| compound | symmetry | functional | result |
|---|---|---|---|
| ordered Ba₀.₅Sr₀.₅F₂ | #166 | PBE | bulk modulus B0 59 GPa |
| SnMoSSe3 | Cm | PBE+D3(BJ) | ΔHf -0.3 eV/atom |